First-principles data

At the rev-vdW-DF2 level, AlF adsorbed on Al/Rh-terminated RhAl(110) shows a shortest bond from adsorbate Al to surface Rh of 2.43 Å, a shortest bond from adsorbate Al to surface Al of 2.89 Å and a Al-F bond length within the adsorbate of 1.66 Å.

At the rev-vdW-DF2 level, AlHCl2 adsorbed on Rh(111) shows a shortest bond from adsorbate Al to surface Rh of 2.44 Å, a shortest bond from adsorbate Cl to surface Rh of 2.46 Å, a shortest bond from adsorbate H to surface Rh of 1.62 Å, a longest Al-Cl bond length within the adsorbate of 2.25 Å and a Al-H bond length within the adsorbate of 2.02 Å.